Calculated properties

Within mBEEF, RbI$_{2}$ (I4/mmm) is found to have a mean atomic volume of 52.9 Å³/atom.
La$_{2}$AsO$_{2}$ (I4/mmm) was studied in r²SCAN, where its formation energy per atom equals -2.91 eV atom⁻¹.